Al2Ga2GeAs2Se in C2 by LDA -> mean electron effective mass 0.07 m_e
Ru4Zn2SnGe in P4/mmm, constrained to the Ru4Zn2GaGe lattice by PBEsol -> resistivity from phonons at 300 K (in the basal plane) 12.41 μΩ cm, resistivity from phonons at 300 K (along c) 13.73 μΩ cm, electron-phonon coupling constant λ 0.370, electrons' mean free path at 300 K 5.560 nm
AgIn5S4Se4 in P-42m by PBEsol -> calculated band gap 0.23 eV
YMgB4 in P6/mmm, SL with (m, n) = (2, 2) by r²SCAN -> density of states within about 0.4 eV of the Fermi level 0.276 states/eV per atom